At the r2SCAN level, tetragonal ZrNbCN [P4/mmm, #123] shows an a of 3.236 Å, a lattice constant c of 4.498 Å, a crystallographic density Dx of 7.408 g/cm³ and a mean nearest-neighbor separation of 2.249 Å. At the LDA level, L11 NiCu [R-3m, #166] (-1.2% equibiaxial strain in (0001)) shows a mean carrier speed at the Fermi energy of 3.668 10⁵ m/s. According to LDA (VWN), hexagonal LaThRu₆B₄ (lanthanum thorium ruthenium boride) [P6/mmm, #191] (-3% equibiaxial strain in (10-10)) has a DOS near EF (about ±0.4 eV) of 0.709 states/eV per atom. According to PBEsol, orthorhombic ordered Na₀.₅Li₀.₅C [Imm2, #44] has an enthalpy of formation of 0.25 eV/atom.